Formula  System  Method  Remark  Result
slab model of the monoclinic Hf0.5Zr0.5O2 (011) surface (P21/c, free-standing, 4 cation layers)  Hf and Zr in alternate planes, bare  LDA on r2SCAN+rVV10 geometries  not checked against measurements  γ_surf (mean of both faces) 1.69 J m-2; energy difference E − E_m (m: bulk monoclinic P21/c phase) 989.2 meV per cation; magnitude of the vacuum-level step across the film 0.00 eV
slab model of the monoclinic HfO2 (011) surface (P21/c, free-standing, 12 cation layers)  bare  PBEsol on r2SCAN+rVV10 geometries  not checked against measurements  γ_surf (mean of both faces) 1.63 J m-2; energy difference E − E_m (m: bulk monoclinic P21/c phase) 316.8 meV per cation; magnitude of the vacuum-level step across the film 0.00 eV
free-standing (101) slab of polar orthorhombic (Pca21) ZrO2 with 12 cation layers  polar axis c, with 3 H2O taken up on each face and 1 × (H⁺ taken off on the positive face and H⁺ added on the negative face) per 37 Å² cell  LDA on r2SCAN+rVV10 geometries  not checked against measurements  γ_surf (mean of both faces, relative to the crystal and free H2O at 0 K) -0.46 J m-2; formation energy relative to monoclinic P21/c bulk and gas-phase H2O at 0 K -48.4 meV per cation; relative energy of the parent bulk polymorph, referenced to bulk monoclinic P21/c 40.1 meV per cation